Simulation summary

BaZrPbO<sub>5</sub> (C2/c, no. 15) was studied in N12-SX, where its onset energy of strong light absorption (abs. coeff. 10/μm) equals 3.601 eV, its R(589 nm) equals 13.06 %, its n(589 nm) equals 2.132, its extinction coefficient k at 589 nm equals 0.000, its n(193 nm) equals 2.364 and its extinction coefficient k at 193 nm equals 0.294.